Crystal; Symmetry; Method; Remark; Result
LuSbBr6; C2; PBEsol+D3(BJ); -; hole mass (harmonic mean over directions) 1.148 m_e
KSbSe₂; R3̄m, #166; GGA-PBEsol; doubtful; hole mass (harmonic mean over directions) 1.088 m_e
AlKC₂O₆; R3̄, #148; vdW-DF2; doubtful; hole mass (harmonic mean over directions) 4.535 m_e
CsSiH₂; C2, #5; r²SCAN; doubtful; hole mass (harmonic mean over directions) 5.912 m_e
TlRb₂SbO₄; Imm2, #44; r2SCAN+D3(BJ)-ATM; -; hole mass (harmonic mean over directions) 1.231 m_e
Rb₂CsAs; Fm3̄m, #225; SCAN; -; hole mass (harmonic mean over directions) 0.897 m_e
Al₃In₂P₃As₂; R3m, #160; GGA-PBEsol; -; "hole mass (harmonic mean over directions) 0.231 m_e; shear modulus (Hill average) 36.61 GPa; Young's modulus (Hill average) 93.95 GPa; elastic constant C11 127.8 GPa; elastic constant C12 47.52 GPa"
CdBeSe₂; I4̄2d, #122; GGA-PBEsol; -; "hole mass (harmonic mean over directions) 0.353 m_e; shear modulus (Hill average) 29.01 GPa; Young's modulus (Hill average) 75.63 GPa; elastic constant C11 95.41 GPa; elastic constant C12 52.85 GPa"